Cs₂Se₃(1 0 0) (Cmc2₁, No. 36), 8.1-Å-thick slab / PBEsol (remark: doubtful: it includes the strain energy of another functional's geometry) / surface energy 0.17 J/m²
monoclinic ZrO2 (P21/c), (010) surface, 5.2 Å film / CHGNet 0.3.0 (machine-learned potential) / surface energy 1.61 J/m² [experiment: ZrO2 (monoclinic, P21/c): mean surface energy = 1.9 J/m² (surface enthalpy, derived from calorimetric data)]
rutile TiO₂(0 0 1) (P4₂/mnm, No. 136), 5.9-Å-thick slab / r2SCAN (remark: doubtful: it includes the strain energy of another functional's geometry) / surface energy 1.22 J/m² [experiment: TiO2 (rutile, P42/mnm): mean surface energy = 2.2 J/m² (calorimetry)]
ThSi2-type BaGe₂(1 1 0), 10.0-Å-thick slab / PET-OMat-S (machine-learned potential) / surface energy 0.44 J/m²
TiCoBi (F-43m), (110) surface, 6.3 Å film / LDA (remark: doubtful: it includes the strain energy of another functional's geometry) / surface energy 1.82 J/m²
ThCr2Si2-type ScCo₂Si₂(1 0 0), 3.7-Å-thick slab / LDA (remark: doubtful: it includes the strain energy of another functional's geometry) / surface energy 2.46 J/m²
orthorhombic PtSi (Pnma), (010) surface, 5.5 Å film / PBE / surface energy 1.40 J/m²
FeNbO₄(0 1 0) (Cmmm, No. 65), 13.4-Å-thick slab / PBEsol (remark: not the ground state) / surface energy 0.29 J/m²